4H-Ag, -3% (0001) biaxial strain | PBEsol | basal-plane ρλ: 7.941 10⁻¹⁶ Ω m² | ρ × λ parallel to the c axis: 8.805 10⁻¹⁶ Ω m² | average in-plane stress (tensile positive): -8.824 GPa
rock-salt NbC (Fm-3m), -0.8% biaxial strain in the (111) plane | r2SCAN | basal-plane ρλ: 7.034 10⁻¹⁶ Ω m² | ρ × λ parallel to the c axis: 7.251 10⁻¹⁶ Ω m² | strain energy E_s: 2.797 meV atom⁻¹ | average in-plane stress (tensile positive): -5.033 GPa
hcp La (P63/mmc) | PBEsol | basal-plane ρλ: 8.962 10⁻¹⁶ Ω m² | ρ × λ parallel to the c axis: 7.314 10⁻¹⁶ Ω m²
Li (Im-3m), +1.6% biaxial strain in the (001) plane, other dimensions held | r2SCAN | basal-plane ρλ: 9.868 10⁻¹⁶ Ω m² | ρ × λ parallel to the c axis: 9.857 10⁻¹⁶ Ω m² | strain energy E_s: 0.787 meV atom⁻¹ | average in-plane stress (tensile positive): 0.380 GPa
Rb (Im-3m), +2.4% (111) biaxial strain | PBEsol | basal-plane ρλ: 25.37 10⁻¹⁶ Ω m² | ρ × λ parallel to the c axis: 25.50 10⁻¹⁶ Ω m² | strain energy E_s: 1.663 meV atom⁻¹ | average in-plane stress (tensile positive): 0.131 GPa